1. Mn4 Si7 [P-4c2]: r2SCAN meta-GGA (remark: the magnetic order is undecided) largest atom-resolved magnetic moment 0.67 Bohr magnetons, volume magnetization μ<sub>0M</sub> 0.00 T